Computed values

crystal	system	functional	remark	C_Q(⁶⁷Zn) [MHz]
am-InGaZnO$_{4}$	Zn atom (bonded to 4 O; 3.44 Å from the defect) at interstitial H (charge -1; as H on metal; nearest metals In at 1.8 Å, In at 1.9 Å, Ga at 3.1 Å, Ga at 3.2 Å and Zn at 3.4 Å)	LAK on r2SCAN geometries	such values missed their lab check; a learned potential made the glass; usually not the lowest form at this charge; includes a lasting rearrangement of the glass; the sign means little, as η is near 1	25.8